First-principles data

- Sc3Cu4Ga7 (C2/m): r2SCAN elastic stiffness C46 -4.2 GPa
- Cs₂NaUCl₆ (Fm3̄m, cubic): r2SCAN+U elastic stiffness C11 41.6 GPa, elastic stiffness C12 9.5 GPa, elastic stiffness C44 8.4 GPa
- Ba₄Ti₁₁O₂₆ (P1, triclinic): r2SCAN elastic stiffness C45 -0.2 GPa, elastic stiffness C46 -0.2 GPa, elastic stiffness C56 6.0 GPa
- CuZn₁₅ (P6̄m2, hexagonal): r2SCAN elastic stiffness C11 147 GPa, elastic stiffness C12 63.0 GPa, elastic stiffness C13 97.8 GPa, elastic stiffness C33 88.7 GPa, elastic stiffness C44 58.4 GPa
- Nb₂FeAl₃ (P6₃/mmc, hexagonal): r2SCAN elastic stiffness C11 307 GPa, elastic stiffness C12 82.0 GPa, elastic stiffness C13 88.1 GPa, elastic stiffness C33 291 GPa, elastic stiffness C44 111 GPa
- HfNiRuGa (F-43m): r2SCAN elastic stiffness C11 205 GPa, elastic stiffness C12 180 GPa, elastic stiffness C44 85.6 GPa
- Na₂Zn(PO₄)(OH) (P2₁/c, monoclinic): r2SCAN elastic stiffness C11 94.6 GPa, elastic stiffness C12 40.2 GPa, elastic stiffness C13 43.4 GPa, elastic stiffness C22 82.9 GPa, elastic stiffness C23 39.5 GPa, elastic stiffness C33 85.7 GPa
- Ba₃SrCa₂Te₆ (C2/m, monoclinic): r2SCAN+rVV10 elastic stiffness C44 35.1 GPa, elastic stiffness C55 18.1 GPa, elastic stiffness C66 15.8 GPa, elastic stiffness C15 8.5 GPa, elastic stiffness C25 -4.8 GPa, elastic stiffness C35 -4.7 GPa
- AgPtTeO6 (C2/c): r2SCAN elastic stiffness C46 -1.1 GPa
- C12H9Ag3As2N2O12 (P-1): r2SCAN+rVV10 elastic stiffness C44 17.6 GPa, elastic stiffness C55 3.1 GPa, elastic stiffness C66 6.2 GPa, elastic stiffness C14 -0.9 GPa, elastic stiffness C15 -0.1 GPa, elastic stiffness C16 -1.1 GPa
- Ba₃In₂Si₂ (Immm, orthorhombic): r2SCAN elastic stiffness C11 85.4 GPa, elastic stiffness C12 14.9 GPa, elastic stiffness C13 18.9 GPa, elastic stiffness C22 58.0 GPa, elastic stiffness C23 22.1 GPa, elastic stiffness C33 67.9 GPa
- TiO₂-B: r2SCAN elastic stiffness C46 -8.1 GPa
- TaZn2Ga (P4/mmm): r2SCAN elastic stiffness C11 265 GPa, elastic stiffness C12 98.3 GPa, elastic stiffness C13 89.4 GPa, elastic stiffness C33 252 GPa, elastic stiffness C44 96.4 GPa, elastic stiffness C66 92.1 GPa
- Eu₂GeSe₄ (P2₁, monoclinic): r2SCAN+rVV10 elastic stiffness C11 66.4 GPa, elastic stiffness C12 21.2 GPa, elastic stiffness C13 24.7 GPa, elastic stiffness C22 59.1 GPa, elastic stiffness C23 19.6 GPa, elastic stiffness C33 71.1 GPa
- Ta4Ga2N (Pbam): r2SCAN elastic stiffness C11 329 GPa, elastic stiffness C12 156 GPa, elastic stiffness C13 158 GPa, elastic stiffness C22 350 GPa, elastic stiffness C23 142 GPa, elastic stiffness C33 321 GPa
- ordered ZnBr₁.₅Cl₀.₅ (Pmm2, orthorhombic): r2SCAN+rVV10 elastic stiffness C44 10.5 GPa, elastic stiffness C55 9.8 GPa, elastic stiffness C66 3.8 GPa
- In₂SnSbTe₄ (P2/m, monoclinic): r2SCAN+rVV10 elastic stiffness C11 73.0 GPa, elastic stiffness C12 26.4 GPa, elastic stiffness C13 36.3 GPa, elastic stiffness C22 72.9 GPa, elastic stiffness C23 37.2 GPa, elastic stiffness C33 62.1 GPa
- Cu₂Ga₂Te₃Se (C2, monoclinic): r2SCAN+rVV10 elastic stiffness C46 -0.3 GPa
- Sc₃Ti₂NbN₆ (C2/m, monoclinic): r2SCAN elastic stiffness C46 19.6 GPa
- La₆Ag₂Zn (P3̄m1, trigonal): r2SCAN elastic stiffness C11 61.3 GPa, elastic stiffness C12 34.8 GPa, elastic stiffness C13 23.5 GPa, elastic stiffness C33 73.3 GPa, elastic stiffness C44 13.5 GPa, elastic stiffness C14 -1.7 GPa
- La₂Ni₂Au (Cmmm, orthorhombic): r2SCAN elastic stiffness C11 107 GPa, elastic stiffness C12 65.8 GPa, elastic stiffness C13 64.0 GPa, elastic stiffness C22 122 GPa, elastic stiffness C23 55.2 GPa, elastic stiffness C33 114 GPa
- CuZn₃ (P6₃/mmc, hexagonal): r2SCAN elastic stiffness C11 180 GPa, elastic stiffness C12 82.8 GPa, elastic stiffness C13 76.4 GPa, elastic stiffness C33 219 GPa, elastic stiffness C44 62.9 GPa
- CoCu₂ (Cmcm, orthorhombic): r2SCAN elastic stiffness C44 41.6 GPa, elastic stiffness C55 64.3 GPa, elastic stiffness C66 51.3 GPa
- VO(S₂O₇)(SO₄) (P1̄, triclinic): r2SCAN+rVV10 elastic stiffness C24 1.1 GPa, elastic stiffness C25 1.8 GPa, elastic stiffness C26 -0.4 GPa, elastic stiffness C34 -1.7 GPa, elastic stiffness C35 -8.7 GPa, elastic stiffness C36 -1.4 GPa
- NaCu(SO4)F (C2/c): r2SCAN elastic stiffness C46 -2.8 GPa
- Nb₂NiRuSn₂ (I4̄2d, tetragonal): r2SCAN elastic stiffness C11 269 GPa, elastic stiffness C12 111 GPa, elastic stiffness C13 110 GPa, elastic stiffness C33 267 GPa, elastic stiffness C44 70.5 GPa, elastic stiffness C66 70.1 GPa
- Ag₃Sc₃TiSe₈ (R3̄m, rhombohedral): r2SCAN elastic stiffness C11 111 GPa, elastic stiffness C12 37.1 GPa, elastic stiffness C13 41.1 GPa, elastic stiffness C33 77.9 GPa, elastic stiffness C44 5.4 GPa, elastic stiffness C14 -3.7 GPa
- YScAgAl (F-43m): r2SCAN elastic stiffness C11 107 GPa, elastic stiffness C12 60.8 GPa, elastic stiffness C44 47.5 GPa
- ScPd₂Sn₂ (Pmmn, orthorhombic): r2SCAN elastic stiffness C44 19.8 GPa, elastic stiffness C55 38.7 GPa, elastic stiffness C66 25.8 GPa
- CoBr2·4H2O (P21/c): r2SCAN+U+rVV10 elastic stiffness C11 47.2 GPa, elastic stiffness C12 8.4 GPa, elastic stiffness C13 20.7 GPa, elastic stiffness C22 25.9 GPa, elastic stiffness C23 8.4 GPa, elastic stiffness C33 41.3 GPa
- InSe₂ (C2/m, monoclinic): r2SCAN+rVV10 elastic stiffness C11 73.4 GPa, elastic stiffness C12 27.6 GPa, elastic stiffness C13 18.5 GPa, elastic stiffness C22 104 GPa, elastic stiffness C23 13.5 GPa, elastic stiffness C33 38.3 GPa
- C28H32N2Si2 (P-1): r2SCAN+rVV10 elastic stiffness C11 18.2 GPa, elastic stiffness C12 10.5 GPa, elastic stiffness C13 8.0 GPa, elastic stiffness C22 21.8 GPa, elastic stiffness C23 10.4 GPa, elastic stiffness C33 13.3 GPa